Q: What does r²SCAN ΔSCF give for a Zn atom (neighbours O at 1.94 and 1.96 Å; H at 1.75 Å; nearest metal Ga at 2.56 Å; 1.34 Å from the defect) at an O vacancy holding one H (charge -1; as H on metal; the missing O was bonded to 1 Ga and 2 Zn; nearest metals Zn at 1.3 Å, Zn at 1.6 Å, Ga at 1.7 Å, In at 3.1 Å and Zn at 3.5 Å) in low-density a-InGaZnO4 model with ρ = 5.24 g·cm⁻³ (remark: not checked against measurements; a learned potential made the glass; metals trap two of the electrons, and in HSE06 such forms are almost never as stable as charge +1; without the cell's charged background, about 0.2 eV higher per unit of positive charge)?
A: The core-level Zn 2p binding-energy shift (relative to its element's mean in the defect-free film) is 0.07 eV.

Task: estimate the transition-state theory on rev-vdW-DF2//r²SCAN+rVV10 result for HfI4 adsorbed on a full inhibitor layer of 3-hexyne (bound by hexyne → C6H9* + ½ H2; 2.7 per nm²) on bare Cu(111) (1.48 nm² cell, gas at 10 Pa) (remark: not checked against measurements; the inhibitors move aside, over an unknown barrier; with estimated vibrations).
Answer: log10 of the equilibrium fractional coverage by the intact molecule, ignoring reactions (250 °C) -4.8